{"compound": "hydroxylated α-Al2O3(0001) (15.3 bridging OH/nm²)", "system": "band of the Hf-O stretch of O bonded to C and Hf (one mode per cell) at the reacting site after the step O-H* + Hf(MeCp)2Me(OMe) → O-Hf(MeCp)2(OMe)* + CH4, 1.4 nm² supercell", "method": "rev-vdW-DF2", "remark": "the product may have lower forms", "d_avg of the bonds involved in the stretching mode [Å]": 2.011}